Compound	Space group	System	Functional	Result
intermetallic Pd2PtBi	Pmma	-	MS2	volume 17.0 Å^3/atom
Sr2Rh3P3	Immm	(017) surface	r2SCAN	surface formation energy 0.91 J/m²